## Ir3Nb in P63/mmc
LDA results
density of states N(E) averaged over approximately EF ± 0.2 eV: 0.386 states/eV per atom

## Cu4Au(110) in I4/m, thickness t = 16.5 Å
PBEsol results
density of states N(E) averaged over approximately EF ± 0.2 eV: 0.305 states/eV per atom

## Cu4NiPd(110) in P4/mmm, thickness t = 9.4 Å
WC results
remark: doubtful
density of states N(E) averaged over approximately EF ± 0.2 eV: 0.503 states/eV per atom

## Ti2HfC3(110) in I4/mmm, thickness t = 13.3 Å
PBEsol results
density of states N(E) averaged over approximately EF ± 0.2 eV: 0.150 states/eV per atom

## MoTi3C4(100) in I4/mmm, thickness t = 6.4 Å
r2SCAN results
density of states N(E) averaged over approximately EF ± 0.2 eV: 0.205 states/eV per atom

## Cr3V3Ge2(10-10) in R32, thickness t = 9.4 Å
HSE06 results
density of states N(E) averaged over approximately EF ± 0.2 eV: 0.466 states/eV per atom

## Ru5TaSi4 in P4/mmm
vdW-DF-C09 results
remark: doubtful
density of states N(E) averaged over approximately EF ± 0.2 eV: 0.333 states/eV per atom

## LaMg8(110) in I4/mmm, thickness t = 20.3 Å
PBEsol results
density of states N(E) averaged over approximately EF ± 0.2 eV: 0.553 states/eV per atom

## Ni2Pt4Fe3(100) in C2/m, thickness t = 7.8 Å
PBEsol results
density of states N(E) averaged over approximately EF ± 0.2 eV: 1.079 states/eV per atom

## NiPdPt2Fe2(010) in Cm, thickness t = 7.6 Å
HSE12 results
density of states N(E) averaged over approximately EF ± 0.2 eV: 0.204 states/eV per atom
near-EF spin polarization: -15.16 %
maximum site-projected spin moment: 3.598 μ_B

## Y3C(11-20) in R-3m, thickness t = 3.5 Å
HSE06 results
density of states N(E) averaged over approximately EF ± 0.2 eV: 0.560 states/eV per atom

## Cu2RuSc8(110) in C2/m, thickness t = 13.4 Å
optB86b-vdW results
density of states N(E) averaged over approximately EF ± 0.2 eV: 1.091 states/eV per atom

## PtRu(110) in P4/nmm, thickness t = 5.7 Å
WC results
remark: doubtful
density of states N(E) averaged over approximately EF ± 0.2 eV: 1.090 states/eV per atom

## Au2Sr3Ge2 in C2/m
r2SCAN results
density of states N(E) averaged over approximately EF ± 0.2 eV: 0.451 states/eV per atom

## Sn4Rh(110) in I41/acd, thickness t = 4.4 Å
PBEsol results
density of states N(E) averaged over approximately EF ± 0.2 eV: 0.482 states/eV per atom

## Nb4SiBi2, (100)-oriented film, roughly 10 angstroms thick, using the ordered phase's crystallographic axes, outermost niobium atoms replaced by titanium
r2SCAN results
density of states N(E) averaged over approximately EF ± 0.2 eV: 0.710 states/eV per atom